First-principles data

Calculations on CaMgC2N4 [R-3m] with PET-OMat-S (machine-learned potential) yield a bulk modulus of 77 GPa.